Calculations on Mg3CuO4 [Cm] with DFT (LDA) yield a volume of 10.8 Å³ per atom.